First-principles data

Ti2Nb2C3N (space group R-3m), (11-20) surface plane, 7.7 Å film; r²SCAN+SOC (remark: doubtful: it includes the strain energy of another functional's geometry); surface energy per unit area 3.26 J m-2
MgLaPt2Al2 (space group P-3m1), (11-20) surface plane, 8.8 Å film; MACE-MPA-0 (machine-learned potential); surface energy per unit area 1.11 J m-2
TaNbMo2 (space group P4/mmm), (110) surface plane, 4.5 Å film; HSE06 (remark: doubtful: it includes the strain energy of another functional's geometry); surface energy per unit area 2.99 J m-2
TiNiAl6 (space group C2/m), (010) surface plane, 9.8 Å film; PET-OMat-S (machine-learned potential); surface energy per unit area 1.24 J m-2
VSn2 (space group I4/mcm), (101) surface, 10.3 Å film; HSEsol (remark: doubtful: it includes the strain energy of another functional's geometry); surface energy per unit area 1.14 J m-2
In6GaSn2 (space group C2/m), (100) surface, 6.2 Å film; optB88-vdW (remark: doubtful: it includes the strain energy of another functional's geometry); surface energy per unit area 0.43 J m-2
Ti5AlPb2 (space group I4/mcm), (101) surface plane, 11.6 Å film; LDA (remark: doubtful: it includes the strain energy of another functional's geometry); surface energy per unit area 1.83 J m-2
Pd2NiSb6 (space group P-31m), (10-10) surface plane, 11.4 Å film; PBEsol; surface energy per unit area 0.80 J m-2
WPd4 (space group I4/m), (001) surface, 7.6 Å film; PBEsol; surface energy per unit area 2.44 J m-2
Cs2MgCl4 (space group I4/mmm), (100) surface plane, 10.1 Å film; LDA; surface energy per unit area 0.31 J m-2
MgScHfFe (space group P4mm), (110) surface plane, 8.6 Å film; WC (remark: doubtful: it includes the strain energy of another functional's geometry); surface energy per unit area 1.54 J m-2
HfCoSi (space group P4/nmm), (100) surface, 11.1 Å film; r²SCAN+rVV10; surface energy per unit area 2.90 J m-2
CaSb (space group P63/mmc), (10-10) surface plane, 12.3 Å film; PBEsol (remark: doubtful: the k-mesh, or the interpolation on it, may be too coarse); surface energy per unit area 0.52 J m-2
CaIrNiP2 (space group I-4m2), (100) surface plane, 9.9 Å film; HSE06 (remark: doubtful: it includes the strain energy of another functional's geometry); surface energy per unit area 0.99 J m-2
MgIn2 (space group P-62m), (10-10) surface, 14.5 Å film; PET-OMAD-S (machine-learned potential); surface energy per unit area 0.54 J m-2
KNa2Sb (space group Fm-3m), (110) surface, 10.9 Å film; MACE-MPA-0 (machine-learned potential); surface energy per unit area 0.32 J m-2
Ir3InAl2 (space group P4/mmm), (110) surface, 4.2 Å film; r2SCAN; surface energy per unit area 2.17 J m-2
UTcC2 (space group Pnma), (001) surface plane, 16.4 Å film; PBEsol; surface energy per unit area 3.00 J m-2
RbKSb2S4 (space group C2), (100) surface, 19.0 Å film; AM05 (remark: doubtful: it includes the strain energy of another functional's geometry); surface energy per unit area 0.24 J m-2
Cd3SSeTe (space group Imm2), (100) surface plane, 8.7 Å film; PBEsol; surface energy per unit area 0.31 J m-2
Au4CuGa (space group Cmmm), (010) surface plane, 5.4 Å film; r²SCAN+D3(BJ)-ATM; surface energy per unit area 1.09 J m-2
TiFe2Ga (space group Fm-3m), (110) surface plane, 6.1 Å film; LDA; surface energy per unit area 2.70 J m-2
wurtzite-derived Mg2SbN3 (space group Cmc21), (110) surface, 5.1 Å film; HSE06; surface energy per unit area 1.79 J m-2
Ag2Cu3In (space group Cm), (010) surface plane, 7.6 Å film; SevenNet-l3i5 (machine-learned potential); surface energy per unit area 0.92 J m-2
MgIrO4 (space group P21/c), (001) surface plane, 10.0 Å film; PBEsol; surface energy per unit area 1.38 J m-2
La2ScAg (space group P4mm), (110) surface plane, 20.1 Å film; PET-OMAD-S (machine-learned potential); surface energy per unit area 0.72 J m-2
Cd3Zn2SSe4 (space group R3m), (11-20) surface plane, 6.2 Å film; r2SCAN; surface energy per unit area 0.40 J m-2
CoAg2Cu3 (space group P-3m1), (10-10) surface plane, 9.2 Å film; MACE-MPA-0 (machine-learned potential); surface energy per unit area 0.87 J m-2
Rh2AgSn2 (space group P4/mbm), (100) surface plane, 11.3 Å film; AM05 (remark: doubtful: it includes the strain energy of another functional's geometry); surface energy per unit area 1.74 J m-2
Ta2Mo (space group P-3m1), (10-10) surface plane, 11.9 Å film; PBEsol; surface energy per unit area 3.06 J m-2
YFe4Si2 (space group P42/mnm), (100) surface plane, 10.5 Å film; MS-B86bl (remark: doubtful: it includes the strain energy of another functional's geometry); surface energy per unit area 1.99 J m-2
CuGeNO (space group Pmc21), (010) surface plane, 13.5 Å film; r2SCAN; surface energy per unit area 1.51 J m-2